Calculated properties

Ni at the Ta position (NiTa) (site 1 of 2) in 4Hb-tantalum disulphide (8.33% Ni substitution) was studied in r²SCAN+rVV10, where its a equals 3.355 angstrom, its unit cell dimension c equals 23.94 angstrom, its average of the 6 shortest interatomic distances from the doping site equals 2.410 angstrom and its ΔV/V (per-atom volumes) equals 0.791 %. Within HSE06 hybrid DFT, P at the Te position (PTe) (next to 5 La and 1 Te) in La3NTe3 [C2/m] (16.7% P substitution) is found to have an a of 8.476 angstrom, a unit-cell edge length b of 13.10 angstrom, a unit cell dimension c of 7.862 angstrom, an average of the 6 shortest interatomic distances from the doping site of 3.077 angstrom and a ΔV/V (per-atom volumes) of -3.813 %. Within r2SCAN meta-GGA, NbV4Mn5 [P4/mmm] is found to have an a of 2.893 angstrom, a unit cell dimension c of 14.52 angstrom, a crystallographic density Dx of 7.808 g/cm^3, an average nearest-neighbor distance of 2.496 angstrom and a minimum interatomic distance of 2.479 angstrom. Nb at the Ta position (NbTa) in Al5Ir4Ta [P4/mmm] (1/4 substitution) was studied in r2SCAN meta-GGA, where its a equals 2.956 angstrom, its unit cell dimension c equals 16.06 angstrom, its average of the 12 shortest interatomic distances from the doping site equals 2.883 angstrom and its ΔV/V (per-atom volumes) equals 0.044 %. Au substituting for Hg in Hg3AsS4Br [P63mc] (1 in 12) was studied in r2SCAN meta-GGA, where its a equals 7.499 angstrom, its unit cell dimension c equals 9.689 angstrom, its average of the 3 shortest interatomic distances from the doping site equals 2.404 angstrom and its ΔV/V (per-atom volumes) equals -0.356 %. In3GaAl3P7 [Imm2] was studied in r2SCAN meta-GGA, where its a equals 3.992 angstrom, its unit-cell edge length b equals 3.995 angstrom and its unit cell dimension c equals 39.68 angstrom. Within r2SCAN meta-GGA, Y at the Sc position (YSc) in Ba2O5Sc2 [P4/mmm] (1/8 substitution) is found to have an a of 4.178 angstrom, a unit cell dimension c of 8.277 angstrom, an average of the 5 shortest interatomic distances from the doping site of 2.192 angstrom and a ΔV/V (per-atom volumes) of 1.848 %. GeMn2 [P63/mmc] was studied in GGA-PBEsol, where its a equals 4.109 angstrom and its unit cell dimension c equals 4.977 angstrom.